Compound & Case & Functional & Ionisation energy [eV] \\
\hline
CdSeMoO$_{6}$ & two-dimensional crystal, both in-plane lattice constants changed by +0.5% & DFT (r2SCAN) & 8.86 \\